r²SCAN+rVV10 run on amorphous HfAl2O5, reaction Al-O + H2O → Al-OH + H-O of one molecule with one Al-O bond, at one 1.77 Å bond picked as typical, with the attacked Al bonded to 4 O, and the leaving O to 2 Al and 1 Hf at angles of 113° and 142° to the bond, in the product (remark: a learned potential made the glass; other bonds change too; the attacked bond doesn't fully break) finished: distance from the attacked Al to the leaving O = 1.88 Å, distance from the attacked Al to the molecule's O = 1.93 Å, distance from the molecule's O to the transferred H = 3.51 Å, distance from the leaving O to the transferred H = 1.00 Å
r²SCAN+rVV10 run on Al₂O₃ glass, reaction Al-O + H2O → Al-OH + H-O of one molecule with one Al-O bond, at one 1.83 Å bond picked for a low transition state and for a low product, with the attacked Al bonded to 5 O, and the leaving O to 3 Al at angles of 118° and 148° to the bond, in the product (remark: a learned potential made the glass; other bonds change too) finished: distance from the attacked Al to the leaving O = 3.13 Å, distance from the attacked Al to the molecule's O = 1.79 Å, distance from the molecule's O to the transferred H = 1.42 Å, distance from the leaving O to the transferred H = 1.05 Å